Simulation summary

crystal	space group	system	theory	result
Rb2MnI5Br	I4mm	-	PBEsol+DMFT	largest screened d-shell local moment in the paramagnetic phase 3.743 μ_B; instantaneous d-shell moment (maximum over sites) 3.912 μ_B
Au1 In1 Ni2 Sn2	P-4m2	on the lattice of Cu2InAuSn2	PBEsol+DMFT	largest screened d-shell local moment in the paramagnetic phase 0.056 μ_B; instantaneous d-shell moment (maximum over sites) 0.967 μ_B; quasiparticle mass enhancement factor m*/mb 1.215
Cu2 La1 O6 Y1	R32	-	PBEsol+DMFT	largest screened d-shell local moment in the paramagnetic phase 0.106 μ_B; instantaneous d-shell moment (maximum over sites) 0.944 μ_B; quasiparticle mass enhancement factor m*/mb 1.317
Co4Hf3Ga	Im-3m	-	PBEsol+DMFT	largest screened d-shell local moment in the paramagnetic phase 0.377 μ_B; instantaneous d-shell moment (maximum over sites) 1.461 μ_B; quasiparticle mass enhancement factor m*/mb 1.596
Al4 Cu2 Fe1	I4/mmm	-	PBEsol+DMFT	largest screened d-shell local moment in the paramagnetic phase 0.491 μ_B; instantaneous d-shell moment (maximum over sites) 1.655 μ_B; quasiparticle mass enhancement factor m*/mb 1.409
K2 Se4 Tl1 V1	I-42m	-1% uniaxial strain along [001]	PBEsol+DMFT	largest screened d-shell local moment in the paramagnetic phase 0.035 μ_B; instantaneous d-shell moment (maximum over sites) 1.738 μ_B
Au1 Hf4 Rh1	P4/mmm	-	PBEsol+DMFT	largest screened d-shell local moment in the paramagnetic phase 0.073 μ_B; instantaneous d-shell moment (maximum over sites) 1.221 μ_B; quasiparticle mass enhancement factor m*/mb 1.034
P2 Ru2 Y1	I4/mmm	+3.38% shear strain between [100] and [001]	PBEsol+DMFT	largest screened d-shell local moment in the paramagnetic phase 0.040 μ_B; instantaneous d-shell moment (maximum over sites) 1.440 μ_B; quasiparticle mass enhancement factor m*/mb 1.072
H6 Mn2 Sr1	P6/mmm	-	PBEsol+DMFT	largest screened d-shell local moment in the paramagnetic phase 3.297 μ_B; instantaneous d-shell moment (maximum over sites) 3.513 μ_B
Al1 Mn1	P4/mmm	at 10 GPa	PBEsol+DMFT	largest screened d-shell local moment in the paramagnetic phase 1.769 μ_B; instantaneous d-shell moment (maximum over sites) 2.436 μ_B; quasiparticle mass enhancement factor m*/mb 3.987
Fe2CrCSn	P4/mmm	-1.5% uniaxial strain along [001]	PBEsol+DMFT	largest screened d-shell local moment in the paramagnetic phase 1.191 μ_B; instantaneous d-shell moment (maximum over sites) 2.240 μ_B; quasiparticle mass enhancement factor m*/mb 2.974
Ca1 Mn1 O6 Si2	R-3	-1% uniaxial strain along [11-20]	PBEsol+DMFT	largest screened d-shell local moment in the paramagnetic phase 4.870 μ_B; instantaneous d-shell moment (maximum over sites) 4.883 μ_B
MnPd2PtO6	Cmmm	+1.5% biaxial strain in the (001) plane	PBEsol+DMFT	largest screened d-shell local moment in the paramagnetic phase 4.764 μ_B; instantaneous d-shell moment (maximum over sites) 4.790 μ_B
Mg2AuRh	Fm-3m	on the lattice of Mg2AuAg	PBEsol+DMFT	largest screened d-shell local moment in the paramagnetic phase 0.105 μ_B; instantaneous d-shell moment (maximum over sites) 0.980 μ_B; quasiparticle mass enhancement factor m*/mb 1.123
Co1 H6 Pt1	R-3	-	PBEsol+DMFT	largest screened d-shell local moment in the paramagnetic phase 0.521 μ_B; instantaneous d-shell moment (maximum over sites) 1.348 μ_B; quasiparticle mass enhancement factor m*/mb 1.991
TaRh2Ga	P4/mmm	-	PBEsol+DMFT	largest screened d-shell local moment in the paramagnetic phase 0.025 μ_B; instantaneous d-shell moment (maximum over sites) 1.210 μ_B; quasiparticle mass enhancement factor m*/mb 1.046